First-principles data

Within PBEsol, FeCo6Pd2 [C2/m, #12] is found to have a computed band gap of 0.00 eV.

The (110) surface of BaSr4Ca8 [C2/m] (5.2 Å film) was studied in PBEsol, where its computed band gap equals 0.00 eV.

MgZrNi2Bi2 [I-42d, #122] was studied in r2SCAN+rVV10, where its computed band gap equals 0.27 eV.

Within r2SCAN, CaNi4Sn2(101) surface [I4/mcm, #140] (10.9 Å thick film) is found to have a computed band gap of 0.00 eV.

Sc4TiN5(110) surface [I4/mmm, #139] (4.4 Å thick film) was studied in HSEsol, where its computed band gap equals 0.00 eV.

Within MGGAC, WPt4(110) surface [I4/m, #87] (8.8 Å thick film) is found to have a computed band gap of 0.00 eV.

Within HSE06, ordered Cd0.5Hg0.5S [P4/mmm, #123] is found to have a computed band gap of 0.00 eV.

Within HSE03, KCaAs [P4/nmm] is found to have a computed band gap of 1.85 eV.